DFT results

According to r2SCAN+rVV10, CuInZrTe4 (P3m1) has a density ρ of 6.07 g cm⁻³, an energy relative to the most stable decomposition products of 45 meV/atom, a cohesive energy Ec of 3.85 eV/atom and an electronic DOS g(EF) of 0.30 per eV per atom.

According to r2SCAN+rVV10, Ag₃Sn₂Te₅ (No. 166) has a density ρ of 7.48 g cm⁻³, an energy relative to the most stable decomposition products of 27 meV/atom, a cohesive energy Ec of 3.05 eV/atom and an electronic DOS g(EF) of 0.54 per eV per atom.

According to DFT (r2SCAN), Cu2Zn2O3 (P2) has a density ρ of 5.93 g cm⁻³, an energy relative to the most stable decomposition products of 55 meV/atom and a cohesive energy Ec of 3.85 eV/atom.

According to DFT (r2SCAN), Ni₂Pd₃Au (No. 51) has a density ρ of 12.56 g cm⁻³, an energy relative to the most stable decomposition products of 20 meV/atom, a cohesive energy Ec of 4.20 eV/atom and an electronic DOS g(EF) of 0.63 per eV per atom.

At the DFT (r2SCAN) level, Zn₃PtO₅ (No. 12) shows a density ρ of 8.00 g cm⁻³, an energy relative to the most stable decomposition products of 88 meV/atom and a cohesive energy Ec of 3.93 eV/atom.

According to DFT (r2SCAN), Ir₄Ge₃ (No. 11) has a density ρ of 15.04 g cm⁻³, an energy relative to the most stable decomposition products of 36 meV/atom, a cohesive energy Ec of 5.98 eV/atom and an electronic DOS g(EF) of 0.61 per eV per atom.

According to r2SCAN+U, LuFe₂O₄ (No. 10) has a density ρ of 6.75 g cm⁻³ and an energy relative to the most stable decomposition products of 23 meV/atom.

At the DFT (r2SCAN) level, CsCl-type TiRe shows a density ρ of 13.00 g cm⁻³, an energy relative to the most stable decomposition products of 49 meV/atom, a cohesive energy Ec of 6.54 eV/atom and an electronic DOS g(EF) of 0.71 per eV per atom.

At the OFR2 level, FeCo (P4/mmm) shows a density ρ of 8.65 g cm⁻³ and an electronic DOS g(EF) of 0.88 per eV per atom. Measurements on FeCo (phase not stated) find a density of 8.3 g/cm³ (Permendur, nominal 50% Co).

At the DFT (r2SCAN) level, SrTi3Ag5 (P21/m) shows a density ρ of 7.30 g cm⁻³, an energy relative to the most stable decomposition products of 137 meV/atom, a cohesive energy Ec of 3.35 eV/atom and an electronic DOS g(EF) of 0.54 per eV per atom.

At the DFT (r2SCAN) level, Y₃MoN₅ (No. 14) shows a density ρ of 5.17 g cm⁻³, an energy relative to the most stable decomposition products of 5 meV/atom and a cohesive energy Ec of 6.14 eV/atom.

At the r2SCAN+U+rVV10 level, Bi₃NiO₆ (No. 2) shows a density ρ of 8.52 g cm⁻³ and an energy relative to the most stable decomposition products of 59 meV/atom.

At the DFT (r2SCAN) level, TaZn (No. 166) shows a density ρ of 13.21 g cm⁻³, an energy relative to the most stable decomposition products of 0 meV/atom, a cohesive energy Ec of 4.86 eV/atom and an electronic DOS g(EF) of 0.37 per eV per atom.

At the DFT (r2SCAN) level, K₃Sr₅Nb₄V₄O₂₄ (No. 5) shows a density ρ of 5.12 g cm⁻³, an energy relative to the most stable decomposition products of 24 meV/atom, a cohesive energy Ec of 6.05 eV/atom and an electronic DOS g(EF) of 0.08 per eV per atom.

At the DFT (r2SCAN) level, Zn₂GeN₂ (No. 6) shows a density ρ of 6.34 g cm⁻³, an energy relative to the most stable decomposition products of 46 meV/atom, a cohesive energy Ec of 3.50 eV/atom and an electronic DOS g(EF) of 0.06 per eV per atom.

According to r2SCAN+rVV10, InAlSe₂S (No. 9) has a density ρ of 4.40 g cm⁻³, an energy relative to the most stable decomposition products of 18 meV/atom and a cohesive energy Ec of 3.88 eV/atom.